First-principles data

* single Nb atom adsorbed on monolayer WSe2: GGA-PBEsol (remark: the same calculation in r2SCAN+rVV10 missed its lab check on metal adatoms; a closer site of lower spin may have been missed; the adatom is metastable, as it's lower once it enters or rearranges the surface) adsorption energy from the free atom (negative if bound) -2.249 eV
* chlorine ingress at the (0001) face of titanium, 1.9 chlorine atoms nm⁻², surface to subsurface (depth ≤ 2.15 Å), most stable site in each region: RPBE on rescaled rev-vdW-DF2 geometries (remark: not checked against measurements; magnetic, but relaxed without spin) overall barrier (without zero-point energy) 3.53 eV
* Si(111)-2×2 with adatoms, otherwise clean, reaction I* + H* → HI(g) (recombinative desorption) at an adatom and the nearest rest atom (Si-I and Ge-H), lateral cell area of 1.54 nm²: HSE06-D3(BJ)//r2SCAN+rVV10 (remark: not checked against measurements) reaction energy (to the separated products) 2.43 eV
* a-InZnO (In:Zn = 2:1), O atom (of a hydroxyl; neighbours In at 2.28 Å (which has 6 O), In at 2.36 Å (6 O), In at 2.53 Å (4 O); H at 0.995 Å; 0.99 Å from the defect) at interstitial H (charge -1; as a hydroxyl; nearest metals In at 2.4 Å, In at 2.7 Å, In at 2.7 Å, In at 2.8 Å and Zn at 2.8 Å): r²SCAN (remark: not checked against measurements; a learned potential made the glass; the structure isn't a minimum in HSE06; it may ionize in a larger cell; metals trap two of the electrons, and in HSE06 such forms are almost never as stable as charge +1; without the cell's charged background, about 0.2 eV higher per unit of positive charge; with the core hole its sign may differ) initial-state O 1s binding-energy shift (relative to its element's mean in the defect-free film) 0.04 eV, initial-state O 1s binding-energy shift (relative to the same atom without the defect) 0.54 eV
* HfF4(-111), ligand transfer F* + Hacac → acac* + HF, which hands acac to a top Hf atom (originally bonded to 6 F), 1.78 nm² cell: rev-vdW-DF2//r2SCAN+rVV10 (remark: not checked against measurements) adsorption energy before reaction (negative if bound) -1.42 eV, reaction energy (from the separated reactants to the separated products) -0.68 eV, reaction energy (from the separated reactants to the adsorbed products, before desorption) -1.07 eV, desorption energy of the gaseous product 0.39 eV
* (2×2)-O/Ru(0001) (0.25 ML, hcp hollow), Cr atom (bonded to 6 C, and to 3 Ru of the surface) of intact adsorbed Cr(CO)6, coverage 0.99 × 10¹⁴ cm⁻²: PBEsol ΔSCF on r2SCAN+rVV10 geometries (remark: not checked against measurements; at best metastable, as a reacted form is lower; less sure for a transition metal in a compound) core-level Cr 2p3/2 binding-energy shift (relative to Cr bonded to 6 C in gaseous Cr(CO)6, after adding the adsorbate-free surface's work function) -1.91 eV
* La2O3(0001) (hexagonal, hydroxylated, 10.0 OH/nm²), Ti atom (in C4H13N2OTi; bonded to O and 2 N, and to 2 O of the surface) of the adsorbed product of the step O-Ti(NMe2)3* + H2O → O-Ti(NMe2)2(OH)* + HNMe2 (earlier: Ti(NMe2)4 binds at O-H and loses NMe2 as HNMe2), coverage 0.83 × 10¹⁴ cm⁻²: HSE06 ΔSCF on r2SCAN+rVV10 geometries (remark: not checked against measurements; one of several forms of this termination; the surface is metastable, as it has a lower form; the product may have lower forms; a little less sure, as it converged slowly; less sure for a transition metal in a compound) core-level Ti 2p3/2 binding-energy shift (relative to Ti bonded to 4 N in gaseous Ti(NMe2)4) -0.61 eV
* strontium- and zirconium-codoped wurtzite GaN, with 8.33% and 8.33% of cation sites occupied, respectively, fully relaxed Ga40Sr4Zr4N48 supercell, one special quasi-random structure: DFT-LDA (remark: not checked against measurements) electromechanical coupling kt² 2.7 %